crystal & case & functional & Si-O WBO (bond to leaving group) & q_IAO(central Si) [e] & q_IAO(leaving O) [e] \\
\hline
third transition state (TS3) in the mechanism by which H3PO4 breaks the Si–O bond of Si(OH)3-OSiH3 (a cluster representing SiO2) in water & 6 further explicit waters, etchant at 1 mol/L, associative path; at this point: Si-O breaks & ωB97M-V/SMD//B3LYP-D4 & 0.19 & 1.90 & -0.87 \\